TASK predicts that a Ga vacancy near the interface of Al2O3 on GaN(0001) (4.2 Å into the GaN from interface 2, the N face, (000-1), of GaN against Al2O3, at a site bonded to 4 N) (remark: one site in one model; the same calculation in HSE06 missed its lab check) has a transition level above valence band of GaN (0/-1) of 0.93 eV, a transition level above valence band of GaN (-1/-2) of 1.29 eV and a transition level above valence band of GaN (-2/-3) of 1.71 eV.
HISS predicts that interstitial H near the interface of SiO₂ on the polar faces of GaN (N-face (000-1) GaN against SiO₂, interface 2, 2.2 Å into the GaN, neighbours 1 N (charge +1) or 3 Ga (charge -1)) (remark: one site in one model; a metastable level in HSE06; the same calculation in HSE06 missed its lab check) has a transition level above valence band of GaN (0/-1) of 2.05 eV.